Ba3Sc2O5Cl2 (space group I4/mmm) by r²SCAN => K0 73 GPa
YNiB4 (space group Pbam) by r²SCAN => K0 203 GPa
CaPdO₂ (space group #123) by r²SCAN+rVV10 => K0 138 GPa
B-Ta2O5 (space group C2/c) by r²SCAN+rVV10 => K0 142 GPa
Ag24Si7BO32 (space group R3) by r²SCAN => K0 105 GPa
LiSc₃Zn₄ (space group #229) by r²SCAN => K0 72 GPa
Li₄Mn₉O₂₀ (space group #2) by r²SCAN+U => K0 83 GPa
fluorite-type PtAl2 (space group Fm-3m) by r²SCAN => K0 143 GPa